Computed values

## BaAu₂GeS₂Se₂ (P2₁2₁2), on the lattice of SrAu2GeS2Se2
mBEEF results
harmonic mean of the directional hole effective masses: 0.677 m_e